Computed values

## adlayer of bromine atoms on the Si/Ti-terminated (131) facet of TiSi2 in the C54 structure (unit cell with a < b < c), 1.11 nm² of surface per periodic cell
r2SCAN+rVV10//rev-vdW-DF2 results
remark: not checked against measurements
mean energy of formation per adsorbate from Br2(g) at 8.1 per nm²: -1.96 eV
mean energy of formation per adsorbate from Br2(g) at 9.0 per nm²: -1.77 eV

## the reaction Al(CH3)3Br* + MoO2Br* → Al(CH3)2Br* + MoO2(CH3)Br* on Mo(321)
r2SCAN+rVV10//rev-vdW-DF2 results
remark: this method puts whole depositions too far uphill
reaction energy at infinite separation of the adsorbed species: -1.00 eV

## CH2CHCHCH2/Ru(10-15)
r2SCAN+rVV10//rev-vdW-DF2 results
remark: the same calculation in rev-vdW-DF2 missed its lab check
E_ad (negative = bound): -3.57 eV
formation energy relative to CH4(g) and H2(g): 1.77 eV

## hexagonal La2O3 (space group #164), Al dopant on a La site (Al(La)), lowest-energy structure taken separately for each charge
HSE06 results
remark: not checked against measurements
relaxation volume of the defect with charge -1, electron chemical potential at the VBM: -0.6 Å³
relaxation volume at charge -1, Fermi level at the bottom of the conduction band: -1.5 Å³